Computed values

When the (001) surface plane of tetragonal Cs₂AgF₄ (slab thickness = 22.2 Å) is calculated with DFT-PBE, the density of states within about 0.2 eV of the Fermi level is 0.456 states/eV per atom.